formula; symmetry; case; theory; result
tetragonal intermetallic Nb3Fe2Au; #123; -; PET-OMat-S (machine-learned potential); lowest optical phonon frequency at Γ (imaginary shown as negative) 70.93 cm-1
HgZn2S2Te; P3m1; -; r²SCAN; "lattice parameter a 4.079 angstrom; length of lattice vector c 20.37 angstrom; density 5.917 g/cc; mean nearest-neighbour distance 2.438 angstrom"
BaPb2Te3; P-3m1; +0.5% biaxial strain in the (0001) plane; evGW0@PBEsol; "computed direct gap Eg,dir 1.741 eV; median energy of optical excitations 3.357 eV"
Ba2CdPBi; Cmc21; -; GGA-PBEsol; volume per atom 33.3 Å3/atom